First-principles data

Calculations on a (010) slab of Cs4O4Pt (about 13 Å thick (on the ordered crystal's own axes)) with PBEsol yield a D(E) averaged from about 0.2 eV below to about 0.2 eV above EF of 1.222 states/eV per atom.
With HSE06, we obtain for Fe4Pd4Rh (No. 139) a D(E) averaged from about 0.2 eV below to about 0.2 eV above EF of 0.297 states/eV per atom, a spin polarization ratio near the Fermi energy of -34.78 % and a maximum local spin moment of 3.539 μ_B.
With WC, we obtain for a (110) slab of NbPd2Zr3 (about 10 Å thick ({110} on the underlying cubic axes)) a D(E) averaged from about 0.2 eV below to about 0.2 eV above EF of 1.343 states/eV per atom.
Calculations on MgPd4Sn2Sr (No. 166) with HSE12s yield a D(E) averaged from about 0.2 eV below to about 0.2 eV above EF of 0.381 states/eV per atom.
Calculations on the (10-11) surface plane of Pd4Rh (No. 166) (7.1 Å film) with PBEsol (remark: doubtful: the average over energy may be far from the value at the Fermi level itself, and can even change the other way) yield a D(E) averaged from about 0.2 eV below to about 0.2 eV above EF of 1.926 states/eV per atom.
With PBEsol, we obtain for the (11-20) surface plane of LaP2Pt2Sr (No. 164) (8.3 Å film) a D(E) averaged from about 0.2 eV below to about 0.2 eV above EF of 0.647 states/eV per atom.
Calculations on the (100) surface plane of CuGa3Gd (No. 107) (4.1 Å film) with HSE12 (remark: doubtful) yield a D(E) averaged from about 0.2 eV below to about 0.2 eV above EF of 0.229 states/eV per atom.
Calculations on the (110) surface plane of Al3Sc5 (No. 123) (4.4 Å film) with r2SCAN yield a D(E) averaged from about 0.2 eV below to about 0.2 eV above EF of 1.268 states/eV per atom.
Calculations on the (100) surface plane of CaGe2MnPd (No. 119) (6.2 Å film) with r2SCAN yield a D(E) averaged from about 0.2 eV below to about 0.2 eV above EF of 0.450 states/eV per atom, a spin polarization ratio near the Fermi energy of 25.91 % and a maximum local spin moment of 3.979 μ_B.
Calculations on the (100) surface plane of B2IrLaRu (No. 119) (3.9 Å film) with HSE06 yield a D(E) averaged from about 0.2 eV below to about 0.2 eV above EF of 0.605 states/eV per atom.
With N12, we obtain for the (001) surface of Hf5Ru6Sn (Immm) (13.6 Å film) a D(E) averaged from about 0.2 eV below to about 0.2 eV above EF of 0.539 states/eV per atom.
Calculations on the (10-10) surface of RhAl2 (P-62m) (18.4 Å film) with optB88-vdW yield a D(E) averaged from about 0.2 eV below to about 0.2 eV above EF of 0.371 states/eV per atom.
Calculations on NOZr3 (No. 148) with HSE06 yield a D(E) averaged from about 0.2 eV below to about 0.2 eV above EF of 0.379 states/eV per atom.
Calculations on the (110) surface plane of Hf4Pd (No. 139) (6.8 Å film) with MVS yield a D(E) averaged from about 0.2 eV below to about 0.2 eV above EF of 0.912 states/eV per atom.
Calculations on the (100) surface plane of Ga2Ni2Sr (No. 139) (12.4 Å film) with N12 yield a D(E) averaged from about 0.2 eV below to about 0.2 eV above EF of 0.614 states/eV per atom.
With PBEsol, we obtain for a (001) slab of Bi3Ca2In2 (about 10 Å thick ({0001} on the underlying hexagonal axes)) a D(E) averaged from about 0.2 eV below to about 0.2 eV above EF of 0.471 states/eV per atom.